DFT results

According to HISS, trigonal Ta3NbMo2C6 (P3m1) has a D(E) averaged from about 0.4 eV below to about 0.4 eV above E_F of 0.306 states/eV per atom.